Computed values

* amorphous In-Ga-Zn oxide (In:Ga:Zn = 10:1:1), In atom (with a share of the trapped electrons; neighbours O at 2.06, 2.14 and 2.19 Å; nearest metal In at 3.07 Å; 3.76 Å from the defect) at interstitial H (charge -1; as a hydroxyl; nearest metals In at 2.6 Å, In at 2.7 Å, In at 2.7 Å, In at 2.8 Å and In at 2.9 Å): DFT-r2SCAN (remark: such values missed their lab check, which had only other elements; a learned potential made the glass; it may ionize in a larger cell; metals trap two of the electrons, and in HSE06 such forms are almost never as stable as charge +1) ¹¹⁵In quadrupolar coupling constant C_Q -185 MHz, EFG asymmetry parameter η 0.60
* the reaction Al(CH3)2Cl* → Al(CH3)2* + Cl* on Al-terminated γ-TiAl(110) precovered with 8.8 Cl per nm², 1.37 nm² cell: optB88-vdW//rev-vdW-DF2 (remark: the same calculation in rev-vdW-DF2 missed its lab check on clean surfaces' barriers; the barrier may be far too high, as the path may not begin at the reactant's lowest pose; the surface itself rearranges; counts from the reactant's rearranged layer; the search may have missed a lower arrangement of the layer; may include a further rebuilding of the surface; the layer is metastable; getting through the layer probably has a higher barrier; it binds differently on the clean surface) TS energy shift, covered minus clean surface, gas-referenced 1.99 eV
* dissociation of an isolated CH$_2$OH molecule into HOCH and H⁻ upon capture of a free electron, parent molecule: hydroxymethyl radical: PBE0-D3(BJ)//ωB97X-D3(BJ) (remark: not checked against measurements) thermochemical threshold at 0 K 3.08 eV
* single O atom adsorbed on the fcc Cu(110) surface in each periodic cell, A = 108 Å² per surface cell: PBEsol + Boltzmann transport (remark: the same calculation in r2SCAN missed its lab check) 1 - p (0 for a specular surface) 0.395, resistivity increase due to surface scattering times film thickness, per surface, for thick films, averaged over the direction of current flow 5.18 μΩ cm nm, surface-scattering contribution to the resistivity–thickness product per surface, thick-film limit, current along [1$\bar{1}$0] 4.41 μΩ cm nm, surface-scattering contribution to the resistivity–thickness product per surface, thick-film limit, current along [001] 5.95 μΩ cm nm, σ$_{diff}$ per defect 30.7 Å², increase in ρt over the clean surface, normalized to 1 defect per nm² 4.03 μΩ cm nm
* first transition state in the aqueous cleavage of the Si-Si bond of Si(OH)2-Si on an edge of a ten-atom cage cut from silicon and capped with H, as on a (100) face (a cluster model of silicon) by HF2⁻, 3 further explicit waters, etchant at 1 mol/L, associative path; at this point: Si-F forms and H transfer: ωB97M-V/SMD//B3LYP-D4 Si(central)–Si(leaving) Wiberg index 0.83, partial charge on the central Si from IAO population analysis 1.18 e, leaving Si atom charge (IAO) -0.07 e, Si-F Wiberg bond order (forming bond) 0.20
* a-Si$_3$N$_4$ with 4.3 NH$_2$/nm² and 4.3 NH/nm², reaction [C5H9O2]* + Hf(NMe2)4 → NMe2* + [C5H9O2]Hf(NMe2)3 (Hf(NMe2)4 = tetrakis(dimethylamido)hafnium) at a full inhibitor layer of pivalic acid (bound by tBuCOOH + NH2* → C5H9O2* + NH3; 3.4 per nm²), less one molecule per cell,, surface cell area 1.16 nm², p = 10 Pa: transition-state theory on HSE06-D3(BJ)//r2SCAN+rVV10 (remark: not checked against measurements; from a constrained structure, not a true saddle; its edge-sharing tetrahedra may be unusually reactive; one patch of a glass that a learned potential made; the slab has a lower form; with estimated vibrations) log10 of the surface reaction rate constant relative to the adsorbed state, k in s⁻¹, T = 250 °C -28.5
* α-quartz SiO2(0001) with 9.7 geminal silanols per nm², recoil ejection of Si(OH)2 from the surface, Si(OH)$_2$ with 2 Si-O bonds to the surface given 17.04 eV of translational energy straight out along the normal, its Si starting 1.00 Å under the highest atom, single run in a 1.44 nm² cell at 0 K: r2SCAN molecular dynamics (remark: may be off, as the trajectory didn't conserve energy well) attractive force drawing Si(OH)$_2$ back to the surface after 183.05 fs 0.90 eV/Å, attractive force drawing Si(OH)$_2$ back to the surface after 254.7 fs -2.05 eV/Å, attractive force drawing Si(OH)$_2$ back to the surface after 310.47 fs -1.96 eV/Å
* one Ga atom on free-standing monolayer h-BN with a four-atom hole (one N and its three neighbours) whose 6 rim atoms each carry one H: HSE06+rVV10 on r2SCAN+rVV10 geometries (remark: the same calculation in r2SCAN+rVV10 missed its lab check) E$_b$ at the lowest-energy site, relative to the free atom (positive = bound) 0.47 eV, transition-state energy for penetration relative to the free atom 0.62 eV, most favourable site energy, adatom on the perfect sheet taken as zero -0.16 eV, energy of the penetration transition state referenced to the adatom on the pristine sheet 0.93 eV
* the gas-phase dissociative ionization e⁻ + Ta(O)H2 → Ta(O)H + H⁺ + 2 e⁻: r2SCAN-D4//ωB97X-D3(BJ) (remark: not checked against measurements; a ground state's spin is unsure) thermochemical threshold at 0 K 16.83 eV
* clean W(110) vs. a-Si$_3$N$_4$ bearing 4.3 NH$_2$/nm² and 4.3 NH/nm², initial uptake of methoxo(methyl)bis(methylcyclopentadienyl)hafnium after the inhibitor 3-hexyne (100 Pa; a full layer wherever it stays), p$_{precursor}$ = 10 Pa: transition-state theory on r2SCAN+rVV10 (no better than guessing on published processes) (remark: this method missed its lab check on sticking probabilities; first steps on ideal surfaces, not a film's selectivity; one patch of a glass that a learned potential made; the slab has a lower form; this approach missed its lab check on selectivity; uptake on W(110) is rough) log10 of the ratio of the uptake rate on W(110) to that on Si$_3$N$_4$ at 150 °C -12.6, log10 of the ratio of the uptake rate on W(110) to that on Si$_3$N$_4$ at 250 °C -10.0, log10 of the ratio of the uptake rate on W(110) to that on Si$_3$N$_4$ at 350 °C -8.3
* fragmentation of adsorbed CH$_3$CH into CH$_3$ and CH adspecies on Si-terminated Mo$_3$Si(110): harmonic transition-state theory on r2SCAN+rVV10//rev-vdW-DF2 (remark: the same calculation in rev-vdW-DF2 missed its lab check on barriers) log10 of the forward rate constant in s⁻¹ at 200 °C -1.6, log10 of the forward rate constant in s⁻¹ at 300 °C 0.9, log10 of the forward rate constant in s⁻¹ at 400 °C 2.7, log10 of the reverse rate constant in s⁻¹ at 300 °C, per site at unit coverages -0.9
* near-surface H diffusion into the Si-terminated NiSi$_2$(111) slab, 9.8 at./nm² of adsorbed H (5 per simulation cell), surface-to-subsurface migration of the weakest-bound atom between its most stable sites, final depth up to 2.58 Å, others as surface spectators: r2SCAN+rVV10 on rescaled rev-vdW-DF2 geometries (remark: not checked against measurements) zero-point-exclusive overall barrier height 1.52 eV
* aqueous cleavage of the Si-H bond of SiH-H on an edge of a ten-atom cage cut from silicon and capped with H, as on a (100) face (a cluster model of silicon) by HF2⁻, associative attack at 1 molar etchant, with 3 more water molecules included explicitly: ωB97M-V/SMD//B3LYP-D4 (remark: this method missed its lab check; the change with temperature is unreliable; a structure keeps a stray imaginary mode; the vibrations don't confirm a saddle; B3LYP-D4 and ωB97M-V disagree, so the saddle may be misplaced) largest free energy barrier at 80 °C measured from the reactants or any preceding minimum 104.5 kJ/mol, per-bond log10 TST rate (rate in s⁻¹) for 1 M etchant at T = 80 °C -2.6
* gaseous FeCp(OH)⁺, quartet, cation of: (cyclopentadienyl)(hydroxo)iron: PBE0-D3(BJ)//ωB97X-D3(BJ) (remark: a ground state's spin is unsure) relative electronic energy of the sextet (quartet = 0) 0.04 eV, E$_{elec}$(S = 1/2) − E$_{elec}$(S = 3/2) 0.35 eV
* bare (100)-oriented silicon surface with asymmetric dimers in a primitive (2×2) pattern, N atom (in NH2; bonded to 2 H, and to Si of the surface; one of 2 alike) of reacted N2H4 (split into 2 × NH2 (on Si)), coverage = 0.85/nm2: PBEsol ΔSCF on r2SCAN+rVV10 geometries (remark: other products may be lower) N 1s binding energy (referenced to the vacuum level of the adsorbate-free surface, calibrated to one measured line) 403.22 eV
* amorphous Al$_2$O$_3$ film between (110)-oriented tungsten electrodes, O atom (bonded to 3 Al at 1.85 to 1.86 Å; 4.0 Å into the amorphous Al2O3 from the electrode's outer plane) in a stack: DFT-r2SCAN (remark: one small model of the interface; the stack has a lower, rebuilt form) q$_{Bader}$(O) in the ground state -1.73 e, electron gain on the core-hole atom in bands within about 1 eV of the Fermi level 0.00
* gas-phase dissociative ionization e⁻ + SiH2MeCl → SiH2Cl + CH3⁺ + 2 e⁻: B2GP-PLYP-D3(BJ)//ωB97X-D3(BJ) (remark: not checked against measurements) thermochemical threshold at 0 K 13.57 eV
* HF-promoted aqueous-phase hydrolysis of the Si-O linkage in the Si(OSiH$_3$)F$_2$-OSiH$_3$ cluster representing SiO$_2$, 3 extra explicit H2O, [etchant] = 1 M, second alternative to the lowest path found, associative: r2SCAN-D4/SMD//B3LYP-D4 (remark: this method missed its lab check) largest free energy barrier at 25 °C measured from the reactants or any preceding minimum 55.5 kJ/mol
* aqueous conversion of [Zn(C3H3NS)(H2O)5]²⁺ (octahedral, singlet, ligand bound by 1 ring N) to [Zn(C3H3NS)(H2O)4]²⁺ (trigonal bipyramidal, singlet, ligand bound by 1 ring N), balanced by liquid water; ligand, in any protonation state: thiazole: LC-ωPBE-D3(BJ)/SMD//B3LYP-D4 with no outer waters (remark: not checked against measurements) standard ΔG at 25 °C 5.1 kJ/mol
* gas-phase dissociation Sn(CH2SiMe3)Cl3⁻ → SnCl3 + CH2SiMe3⁻: ωB97M-V//ωB97X-D3(BJ) (remark: not checked against measurements) dissociation energy (T = 0 K) 3.93 eV
* porous organosilicate glass (SiCOH) with two methyl groups to three Si (modelled as Si27C18O45H54), one CH4 molecule: transition-state theory on rev-vdW-DF2 on r2SCAN+rVV10 geometries (remark: not checked against measurements; the glass is a bond-switching model; uncertain by an order of magnitude or more; a real film may be far more permeable; in some cells a lower path may be missing, or the top is approximate, as no saddle converged, or one of the path's saddles is unconfirmed, so the barrier may be too low, or the gas only turns or shifts at the saddle, or what the saddle joins is unconfirmed) decadic logarithm of the gas permeability coefficient in mol/(m s Pa), low-concentration limit, 25 °C, median of 5 model cells -12.2, decadic logarithm of the gas permeability coefficient in mol/(m s Pa), low-concentration limit, 200 °C, median of 5 model cells -12.4, decadic logarithm of the gas permeability coefficient in mol/(m s Pa), low-concentration limit, 400 °C, median of 5 model cells -12.5
* low-density non-crystalline InGaZnO$_4$ (mass density 5.24 g/cm³), O vacancy (charge +1; the missing O was bonded to 3 In and 1 Zn; nearest metals In at 1.6 Å, In at 2.0 Å, In at 2.8 Å, Zn at 2.8 Å and Zn at 3.3 Å): DFT-HSE06 (remark: not checked against measurements; a learned potential made the glass) E$_q$ − ½(E_(q−1) + E_(q+1)) (> 0: charge state q never stable) 1.37 eV
* OH-terminated disordered RuO$_2$ layer on Ru(0001) at 3.8 OH/nm², modelling native ruthenium oxide, reaction Ru(tmm)(CO)3 → Ru(tmm)(CO)2* + CO (Ru(tmm)(CO)3 = tricarbonyl(trimethylenemethane)ruthenium) at a full inhibitor layer of aniline (bound by aniline + OH* → C6H6N* + H2O; 3.8 per nm²), less one molecule per cell,, surface cell area 1.57 nm², p = 10 Pa: transition-state theory on optB88-vdW//r2SCAN+rVV10 (remark: not checked against measurements; from a constrained structure, not a true saddle; its electronic state is in doubt; one patch of a glass that a learned potential made; the true top may be higher; with estimated vibrations) activation energy of the reaction from the adsorbed state, from the local Arrhenius slope at 250 °C 1.60 eV, log10 of the surface reaction rate constant relative to the adsorbed state, k in s⁻¹, T = 250 °C -3.0, log10 of the reaction probability per impingement at T = 250 °C -10.8
* gas-phase dissociative ionization e⁻ + Rh(thd) → Rh + thd⁺ (rearranged) + 2 e⁻, thd: 2,2,6,6-tetramethyl-3,5-heptanedionato: ωB97M-V//ωB97X-D3(BJ) (remark: not checked against measurements; a ground state's spin is unsure; spin-contaminated; an atom's spin-orbit lowering may be too small) thermochemical threshold at 0 K 9.57 eV
* bixbyite yttrium sesquioxide, K$_{Y}$ defect, site 8a, first shell 6 × O at 2.28 Å on average, μ$_i$ = μ$_i$(elemental): DFT-HSE06 (remark: a hybrid suits this metal reservoir poorly; not checked against measurements) energy of defect formation with the Fermi level at the gap centre 7.06 eV, favored charge state for the Fermi level at the gap center -2 e, formation energy at the VBM for charge state +1 9.74 eV, formation energy at the VBM for charge state -1 11.60 eV, formation energy at the VBM for charge state -2 12.71 eV
* bare (110) surface of rutile GeO$_2$, surface O atom (bonded to 3 Ge; 2.4 Å below the surface's top heavy atom; one of 6 alike): r2SCAN ΔSCF on r2SCAN+rVV10 geometries (remark: its lab check passed, but had no case like this) O 1s BE (vs. E$_{vac}$, one-point calibration to experiment) 537.31 eV, O 1s core-level shift with respect to the substrate line -0.69 eV, initial-state contribution to the substrate-referenced oxygen 1s binding-energy shift -0.66 eV, final-state (screening) contribution to the O 1s binding energy shift from the substrate line -0.03 eV
* atomic H on the ferromagnetic Co(0001) surface, most favorable site, 2.1 H atoms nm⁻²: rev-vdW-DF2 (remark: this method missed its lab check on pure metals) chemisorption energy of hydrogen (reference: 0.5 H$_2$ gas, exothermic negative) -0.56 eV
* gas-phase oxidative addition RhCp + CH3CH2I → Rh(C2H5)CpI: ωB97X-D3(BJ) activation entropy ΔS‡ at 298 K and 1 bar (triplet pathway, relative to isolated reactants) -152.6 J/(mol K), zero-point vibrational energy (ZPVE) contribution to the enthalpy of activation from the isolated reactants on the triplet surface -1.7 kJ/mol
* ordered Hf$_{0.5}$Zr$_{0.5}$O$_2$ (No. 2), Zn$_{i}$ defect, alloy with ordered site occupancies: DFT-HSE06 (remark: a further charge may be stable; a lower state may be missing; this method missed its lab check) highest stable defect charge state 2 e, minimum stable charge state 0.00 e
* the gas-phase reaction GaEt3(OMe2) → GaEt3 + Me2O: ωB97M-V//PBE0-D3(BJ) (remark: this method missed its lab check) bond-breaking enthalpy at 298 K 53.0 kJ/mol, Gibbs free energy of reaction at 298 K and 1 bar 8 kJ/mol, Gibbs free energy of reaction at 500 K and 1 bar -24 kJ/mol, Gibbs free energy of reaction at 700 K and 1 bar -54 kJ/mol
* single Ir adatom on bare C54-TiSi2(001), surface reactions not excluded: RPBE (remark: the same calculation in r2SCAN+rVV10 missed its lab check; may include a change of the surface itself; it reacts with the surface, and a lower structure may well be missing; the thin slab distorts; the surface is metastable, as it has a lower form) −E$_{ads}$, relative to the free atom (positive for stable adsorption) 7.54 eV
* cubic diamond (carbon), In$_{C}$ defect, defects of charge -1 at 1 × 10²⁰ cm⁻³, no scattering by free electrons or holes: r2SCAN + T-matrix and Boltzmann transport (remark: this method missed its lab check on dopants that give free carriers) ⟨τ$_{ph}$-def⁻¹⟩ at 4 THz 9.7 ns⁻¹, ⟨τ$_{ph}$-def⁻¹⟩ at 6 THz 1100 ns⁻¹, ⟨τ$_{ph}$-def⁻¹⟩ at 8 THz 130 ns⁻¹, ⟨τ$_{ph}$-def⁻¹⟩ at 12 THz 64 ns⁻¹, ⟨τ$_{ph}$-def⁻¹⟩ at 16 THz 110 ns⁻¹, ⟨τ$_{ph}$-def⁻¹⟩ at 24 THz 120 ns⁻¹